Simulation summary

| Compound | Space group | Case | experiment | Method | Remark | Calculated band gap E_g [eV] |
|---|---|---|---|---|---|---|
| pseudowollastonite-type SrSiO₃ | - | biaxially strained by +1.6% in the (100) plane | - | HSE | - | 6.3 |
| monoclinic lithium strontium iodide Li₂SrI₄ | C2/m | constrained to the Li₂CaI₄ lattice | - | HSE | - | 5.0 |
| rhombohedral lithium scandium niobium oxide LiSc₂NbO₆ | R3 | - | - | optB88-vdW | - | 3.9 |
| Ga2AlB2N5 | R3m | - | - | LDA | - | 2.7 |
| Ti2Hg | I4/mmm | - | - | LDA | - | 0.0 |
| kesterite Cu₂ZnSnSe₄ | I4̄ | at 6 GPa | Cu2ZnSnSe4 (I-4) at ambient pressure: band gap = 1.0 eV (direct) | r²SCAN | - | 0.3 |
| CsK2Sb | Fm-3m | - | band gap = 1.0 eV | LDA | - | 1.3 |
| hexagonal intermetallic Mg₄IrNiIn₂ | P6̄m2 | - | - | optB88-vdW | - | 0.0 |
| orthorhombic intermetallic MgPtZn | Amm2 | - | - | HSE | - | 0.0 |
| tetragonal KRbH₂F₄ | I422 | - | - | LDA | - | 7.0 |
| tetragonal KRbCa₂AsSb | P4mm | - | - | HSE | - | 2.0 |
| orthorhombic zirconium tin carbide ZrSn₂C₃ | Imm2 | - | - | GW (G0W0@r2SCAN) | - | 1.6 |
| tetragonal intermetallic HfPt₂Au | I4/mmm | - | - | vdW-DF2 | - | 0.0 |
| tetragonal intermetallic Ti₄Co₂Al₃Ga₃ | I4/mmm | - | - | r2SCAN+rVV10 | - | 0.0 |
| trigonal BiGaSeO₆ | P312 | - | - | optB86b-vdW | - | 1.5 |
| trigonal Sr₂SI₂ | P3̄m1 | - | - | vdW-DF2 | - | 3.0 |
| Ta3In | Cmmm | - | - | MS-PBEl | - | 0.0 |
| monoclinic intermetallic Bi₄PdRh | P2/m | - | - | GGA-PBEsol | - | 0.0 |
| tetragonal lithium yttrium sulfide LiYS₂ | I4̄2d | - | - | QSGW | - | 5.2 |
| trigonal tungsten titanium nitride WTi₅N₃ | P3m1 | - | - | optB88-vdW | - | 0.0 |
| Zr2AlSi2 | Immm | - | - | HSE | - | 0.0 |
| LuScZnIn | I4/mmm | +3% biaxial strain in the (110) plane, other dimensions held | - | HISS+SOC | - | 0.0 |
| 8H-ZnS | P6₃mc | biaxially strained by -2.4% in the (101̄0) plane | unstrained ZnS (8H, P63mc): band gap = 3.83 eV | r²SCAN | - | 2.8 |
| tetragonal barium tin phosphide Ba₄SnP | P4/mmm | constrained to the Sr₄SnP lattice | - | HSE12+SOC | - | 0.0 |
| Co2AlSi2 | P-3m1 | +0.75% biaxial strain in the (10-10) plane | - | HSE12s | - | 0.0 |
| trigonal strontium bismuth sulfide SrBi₂S₆ | P3̄1m | - | - | PBEsol+D3 | - | 0.0 |
| trigonal PbSi₂CGe₂ | P3m1 | - | - | HSE | - | 0.0 |
| YPtGe | P63mc | - | - | HSE | doubtful | 0.0 |
| orthorhombic intermetallic Zr₂Pd₄HgAu | Cmmm | - | - | HSE | - | 0.0 |
| orthorhombic copper bismuth zirconium sulfide CuBiZrS₄ | Imma | - | - | optB88-vdW | - | 0.3 |
| trigonal hafnium vanadium platinum sulfide HfVPtS₆ | P3m1 | - | - | PBEsol+DMFT | - | 0.0 |
| trigonal NaFeO₆Br | P312 | constrained to the NaFeO₆I lattice | - | GW (G0W0@r2SCAN) | - | 1.5 |